First-principles data

Task: estimate the r²SCAN+rVV10 result for the reaction imidazole → N2C3H3* + H* (by N-H scission) on bare Ru(0001) (1.01 nm² cell).
Answer: d$_{TS}$(N–H) of the bond cleaved in the reaction 1.41 Å and TS imaginary frequency (lower bound) 1300 cm⁻¹